Simulation summary

When Zr substituting for Au in B11 TiAu in P4/nmm (1 in 16) is calculated with HSE06 hybrid DFT, the density of states within about 0.4 eV of the Fermi level is 0.459 states/eV per atom.
When neutral Se on the Pt site (SePt) (site 2 of 2) in TiPt3Se8 in No. 164 (36-site supercell) is calculated with optB88-vdW, the density of states within about 0.4 eV of the Fermi level is 0.292 states/eV per atom.
When Ca at the Sc position (CaSc) (site 2 of 4) in Sr3Sc4O9 in No. 146 (1/8 substitution) is calculated with r2SCAN+D3(BJ), the substitution energy is 4.31 eV.
When the (110) BaAs3 surface in No. 14 (9.9 Å thick film) is calculated with r2SCAN meta-GGA, the mean distance to the nearest neighbour is 2.650 Å, the distance between the film's outermost nuclei is 8.339 Å and the shortest distance between two atoms is 2.405 Å.